Simulation summary

ordered Nb<sub>3</sub>Al<sub>0.5</sub>Ga<sub>0.5</sub> (Pm-3), neutral Al-on-Ga antisite defect, supercell of 32 atoms / AM05 / density of states within about 0.4 eV of the Fermi level 1.266 states/eV per atom